DFT results

Crystal & Symmetry & System & Functional & Remark & Isotropic component of the ¹⁷⁷Hf hyperfine tensor [MHz] & ¹⁷⁷Hf anisotropic hyperfine parameter b (A∥ = a + 2b) [MHz] \\
\hline
monoclinic HfO2 & P21/c & W on Hf's site next to a vacancy of O, charge -1, spin 3/2, on the O site with 3 Hf at a mean 2.08 Å, about C1 symmetry, nucleus: Hf with 6 O at 2.04 to 2.25 Å, 2.95 Å from the atom with the most spin & HSE06 & hardly checked against measurements for such a metal; the isotropic part lacks core polarization & -15.9 & 0.52 \\